RPBE predicts that a regular Si-Si bond near the interface of SiO2 on relaxed Si0.25Ge0.75(001) (0.7 Å into the Si0.25Ge0.75 from interface 2, total charge 0, reaction: Si-Si + NH3 → Si-NH2 + H-Si) (remark: one path at one site in one model; an end point may not be fully relaxed; not checked against measurements) has a transition-state energy relative to the isolated neutral site and gas-phase NH<sub>3</sub> of 3.11 eV and a relative energy of the final state (zero: separated neutral site and NH<sub>3</sub> gas molecule) of 1.12 eV.